{"formula": "Ni2Se", "sg": "#63", "case": "uniaxially strained by +2% along [001], zero transverse strain", "xc": "r2SCAN+rVV10", "mean nearest-neighbour (NN) spacing [Å]": 2.289, "distance from nickel to the closest atom in its first coordination shell [Å]": 2.276, "distance from nickel to the furthest atom in its first coordination sphere [Å]": 2.538}